Q: What does r2SCAN meta-GGA give for CuMnNbS4 (Imma)?
A: The elastic constant (C11) is 142 GPa, the elastic constant (C12) is 56.9 GPa, the elastic constant (C13) is 48.5 GPa, the elastic constant (C22) is 134 GPa, the elastic constant (C23) is 73.3 GPa and the elastic constant (C33) is 103 GPa.

Q: What does r2SCAN meta-GGA give for orthorhombic Ru6ZnSi5 (Immm, #71)?
A: The elastic constant (C44) is 85.6 GPa, the elastic constant (C55) is 168 GPa and the elastic constant (C66) is 94.8 GPa.

Task: estimate the r2SCAN+rVV10 result for LaNi4Bi12 (Im-3).
Answer: elastic constant (C11) 116 GPa, elastic constant (C12) 49.6 GPa and elastic constant (C44) 15.9 GPa

Task: estimate the r2SCAN meta-GGA result for Ga7AlO12 (P-1).
Answer: elastic constant (C45) -19.6 GPa, elastic constant (C46) 1.5 GPa and elastic constant (C56) 12.9 GPa

Q: What does r2SCAN meta-GGA give for tetragonal Y2Pd9Sb (P4/mmm, #123)?
A: The elastic constant (C11) is 208 GPa, the elastic constant (C12) is 113 GPa, the elastic constant (C13) is 117 GPa, the elastic constant (C33) is 204 GPa, the elastic constant (C44) is 73.8 GPa and the elastic constant (C66) is 68.3 GPa.

Q: What does r2SCAN+rVV10 give for monoclinic Bi2MnTe4 (C2/m, #12)?
A: The elastic constant (C46) is 0.8 GPa.

Task: estimate the r2SCAN meta-GGA result for tetragonal SmCoSb2 (P4/nmm, #129).
Answer: elastic constant (C11) 143 GPa, elastic constant (C12) 54.1 GPa, elastic constant (C13) 44.6 GPa, elastic constant (C33) 117 GPa, elastic constant (C44) 39.8 GPa and elastic constant (C66) 48.3 GPa

Q: What does r2SCAN+rVV10 give for tetragonal SmAuBi2 (P4/nmm, #129)?
A: The elastic constant (C11) is 103 GPa, the elastic constant (C12) is 50.9 GPa, the elastic constant (C13) is 63.5 GPa, the elastic constant (C33) is 90.7 GPa, the elastic constant (C44) is 25.7 GPa and the elastic constant (C66) is 32.3 GPa.